Simulation summary

Task: estimate the r2SCAN result for orthorhombic manganese cobalt phosphide MnCoP$_{2}$ (No. 31) (remark: the magnetic order is undecided).
Answer: maximum atomic magnetic moment μ$_{max}$ 0.75 μB, magnetic polarization J 0.00 T, Fermi-level spin polarization magnitude 0.0 % and ferromagnetic stabilization energy relative to the lowest competing magnetic order -14 meV per magnetic atom

Q: What does r2SCAN give for hexagonal Sr$_{2}$MnSiF$_{2}$ (No. 194)?
A: The E(trial's own order) − E(lowest order found, collinear or not) is 25.4 meV per magnetic atom, the energy gain of noncollinear order at fixed geometry is 12.9 meV per magnetic atom, the angle between the closest noncollinear magnetic moments is 120 °, the stabilisation energy of non-collinear magnetic order with respect to the lowest-energy collinear order is 10.6 meV per magnetic atom, the energy gain of noncoplanar order over the lowest coplanar or collinear state is 0.0 meV per magnetic atom and the energy of the FM state above the lowest magnetic order (collinear or noncollinear) is 123 meV per magnetic atom.

Task: estimate the PBEsol result for orthorhombic ZrGeSi (No. 63).
Answer: magnetic moment 0.0 Bohr magnetons per atom

Task: estimate the r2SCAN result for C14 HfAl$_{2}$ (No. 194).
Answer: formation energy -0.5 eV per atom

Q: What does r2SCAN give for TiMoBe4 (F-43m)?
A: The formation energy is -0.3 eV per atom.

Task: estimate the r2SCAN result for monoclinic LaO(OH) (No. 4).
Answer: V/N 13 Å3/atom

Q: What does r2SCAN give for monoclinic rubidium copper fluoride RbCu$_{2}$F$_{5}$ (No. 15)?
A: The calculated direct gap E$_{g}$^dir is 1.33 eV.

Q: What does PBE give for hexagonal lithium fluoride LiF$_{3}$ (No. 180) (no spin)?
A: The formation energy is -1.4 eV per atom.